First-principles data

r²SCAN-L run on tetragonal Ti2WCu [#123] finished: average volume per atom = 15.3 Å³ per atom
Hartree-Fock run on Ag2CdGeSeTe3 [Cm] finished: average volume per atom = 34.9 Å³ per atom
HISS run on triclinic KYIn2I5Cl [#1] finished: average volume per atom = 45.0 Å³ per atom
HSE06 hybrid DFT run on AuIrS2 [R-3m] finished: average volume per atom = 19.2 Å³ per atom
HSE06 hybrid DFT run on cubic NiIn2 [#225], biaxially strained by +1% in the (001) plane finished: average volume per atom = 19.8 Å³ per atom
HSE06+D3(BJ) run on triclinic ZrAuCl6 [#2] finished: average volume per atom = 24.6 Å³ per atom
r2SCAN meta-GGA run on tetragonal Sr2ZnO2Cl2 [#139] finished: average volume per atom = 18.0 Å³ per atom
HSE06 hybrid DFT run on hexagonal Sc2PBi [#194], under an applied pressure of 2 GPa finished: average volume per atom = 22.0 Å³ per atom
GFN1-xTB (tight binding) run on PdCu7 [Fm-3m] finished: average volume per atom = 13.9 Å³ per atom
DFT (PBEsol) run on Ti3Zr [Pmm2] finished: average volume per atom = 18.2 Å³ per atom
r²SCAN+D3(BJ) run on TiNbSe4 [P2/m], +2% biaxial strain in the (001) plane finished: average volume per atom = 22.5 Å³ per atom
DFT (PBEsol) run on monoclinic TaNbTiSi6 [#3] finished: average volume per atom = 14.2 Å³ per atom
HISS run on triclinic Ba2CaB2Se4S2 [#2] finished: average volume per atom = 26.3 Å³ per atom
TPSS run on tetragonal Sc2Zn [#139] finished: average volume per atom = 20.5 Å³ per atom
TPSS run on rhombohedral NbMoCN [#160], under an applied pressure of 10 GPa finished: average volume per atom = 10.6 Å³ per atom
PET-MAD-S 1.6 (machine-learned potential) run on tetragonal Ru2ZnP [#123] finished: average volume per atom = 12.6 Å³ per atom